When Rb$_2$ScAlF$_8$ (rubidium scandium aluminum fluoride) [#139] is calculated with r2SCAN+rVV10, the net magnetization is 0.00 μB per atom. When Cs$_{12}$Ag$_6$F$_{19}$ (cesium silver fluoride) [#11] is calculated with r²SCAN (remark: the magnetic order is undecided), the net magnetization is 0.03 μB per atom. We ran r²SCAN on LuGa$_2$ intermetallic [#74] and found that its net magnetization is 0.00 μB per atom. When Li$_2$MgS$_2$ (lithium magnesium sulfide) [#115] is calculated with HSE, the net magnetization is 0.00 μB per atom. We ran GGA-PBE on Sr$_2$MgPt$_3$ intermetallic [#166] and found that its net magnetization is 0.00 μB per atom. When laitakarite (Bi4Se3) [R-3m] is calculated with GGA-PBE, the net magnetization is 0.00 μB per atom. We ran GGA-PBE on Nd$_2$Pt$_2$Pb intermetallic [#127] (remark: 4f moments left out) and found that its net magnetization is 0.00 μB per atom. When hexagonal SrNiO3 [P63/mmc] is calculated with GGA-PBEsol, the net magnetization is 0.00 μB per atom. When Sc$_3$Al$_8$Si (scandium aluminum silicide) [#123] is calculated with GGA-PBE, the net magnetization is 0.00 μB per atom. When SrCoSi (strontium cobalt silicide) [#129] is calculated with r²SCAN, the net magnetization is 0.00 μB per atom. We ran r2SCAN+rVV10 on LiCrVTe$_3$ (lithium chromium vanadium telluride) [#162] and found that its net magnetization is 0.50 μB per atom. We ran r²SCAN on CuTeCl$_6$ [#5] and found that its net magnetization is 0.00 μB per atom. When V$_2$O$_3$(OH)$_2$ [#12] is calculated with r2SCAN+rVV10, the net magnetization is 0.22 μB per atom. We ran r²SCAN on Y$_2$Cu$_2$Tl intermetallic [#65] and found that its net magnetization is 0.00 μB per atom. We ran r²SCAN on AlCrVO$_7$ (aluminum chromium vanadium oxide) [#2] and found that its net magnetization is 0.00 μB per atom. We ran r2SCAN+U on NiMnUO$_6$ (nickel manganese uranium oxide) [#149] and found that its net magnetization is 0.00 μB per atom. When CsRbPtAs2 [I4/m] is calculated with r²SCAN, the net magnetization is 0.00 μB per atom. When CaPt(CN)$_2$ [#71] is calculated with r²SCAN, the net magnetization is 0.00 μB per atom. We ran HSE on RbSc$_3$O$_5$ (rubidium scandium oxide) [#187] and found that its net magnetization is 0.00 μB per atom. When LiCr$_2$H$_6$ (lithium chromium hydride) [#136] is calculated with r²SCAN, the net magnetization is 0.00 μB per atom. We ran r2SCAN+U on Y$_2$MnSbO$_7$ [#74] (remark: the magnetic order is undecided) and found that its net magnetization is 0.00 μB per atom. We ran HSE on Tl$_3$TaO$_4$ (thallium tantalum oxide) [#44] and found that its net magnetization is 0.00 μB per atom. We ran GGA-PBE on V3CAs [Cmcm] and found that its net magnetization is 0.00 μB per atom. When ThCr2Si2 [I4/mmm] is calculated with GGA-PBE, the net magnetization is 0.00 μB per atom.